Calculated properties

With GGA-PBE, we obtain for the point defect H<sub>i</sub><sup>×</sup> in ordered Hf<sub>0.75</sub>Ti<sub>0.25</sub>O<sub>2</sub> [Fmm2] (24-atom supercell, elemental reference states) a formation energy of 2.1 eV.
With GGA-PBE, we obtain for the point defect Sn<sub>Ge</sub><sup>×</sup> (site 2 of 3) in ordered Sn<sub>0.125</sub>Ge<sub>0.875</sub> [I-42m] (32-atom cell, Sn-rich growth conditions) a formation energy of 0.2 eV.
Calculations on the point defect Mg<sub>Al</sub> (site 2 of 5) in GaAl<sub>5</sub>Sb<sub>6</sub> [Pm] (1 out of 10) with GGA-PBEsol yield a unit-cell edge length a of 7.543 Å, a b-axis length of 4.359 Å, a c of 10.77 Å, a ⟨d⟩ from the doped site to its 4 NNs of 2.755 Å and a relative variation of the volume per atom of 0.954 %.
With PET-MAD-S 1.6 (machine-learned potential), we obtain for a neutral Al-on-Ga antisite (site 2 of 3) in Ga3AlAs2Bi2 [P3m1] (32-atom cell, from the pure elements) a formation energy of -0.2 eV.
With LDA, we obtain for a neutral H interstitial in MgCu4Sn [F-43m] (24-atom cell, from the pure elements) (remark: doubtful: it includes the strain energy of another functional's geometry) a formation energy of 0.1 eV.
With MACE-MPA-0 (machine-learned potential), we obtain for the point defect Pb<sub>In</sub> (site 2 of 2) in ordered In<sub>0.4</sub>Ga<sub>0.2</sub>Al<sub>0.4</sub>N [R3m] (1 out of 6) a ΔE<sub>sub</sub> of 1.6 eV.
Calculations on ordered Cd<sub>0.4</sub>Zn<sub>0.6</sub>S<sub>0.8</sub>Se<sub>0.2</sub> [R3m] with PET-MAD-S 1.6 (machine-learned potential) yield a VRH shear modulus G of 23.29 GPa, an E<sub>VRH</sub> of 62.33 GPa, a second-order elastic constant C<sub>11</sub> of 99.34 GPa, a second-order elastic constant C<sub>12</sub> of 45.98 GPa, a second-order elastic constant C<sub>13</sub> of 42.10 GPa and a second-order elastic constant C<sub>33</sub> of 120.9 GPa.
With GGA-PBEsol, we obtain for the (010) facet of PtPdGeSi [Pmc2<sub>1</sub>] (6.1 Å thick film) a density of states within about 0.2 eV of the Fermi energy of 0.452 states/eV per atom.
With HSE06@PBE, we obtain for a sheet of ordered W<sub>0.5</sub>Mo<sub>0.5</sub>Te<sub>2</sub> [Pmma] (2-layer-thick film) a calculated band gap E<sub>g</sub> of 1.4 eV.
With PET-OMat-S (machine-learned potential), we obtain for ordered CdTe<sub>0.125</sub>S<sub>0.375</sub>Se<sub>0.5</sub> [R3m] a second-order elastic constant C<sub>44</sub> of 12.86 GPa, a highest zone-center phonon frequency of the computed cell of 247.9 cm^-1, a mixing energy relative to Cd<sub>2</sub>SSe and Cd<sub>2</sub>TeSe in the R3m structure of 7.215 meV atom⁻¹, a Poisson's ratio ν<sub>H</sub> in the Hill approximation of 0.353, a longitudinal sound velocity v<sub>l</sub> (polycrystalline) of 3.569 km s⁻¹ and a shear sound speed (polycrystalline) of 1.702 km s⁻¹.
Calculations on the (11-20) facet of FeCoSi<sub>4</sub> [R-3m] (3.8 Å thick film) with GGA-PBEsol (remark: doubtful) yield a surface energy γ of 1.8 J/m².
Calculations on the (0001) facet of ilmenite-type magnesium metastannate (18.8 Å thick film) with GGA-PBE yield a calculated minimum vertical band gap of 3.023 eV.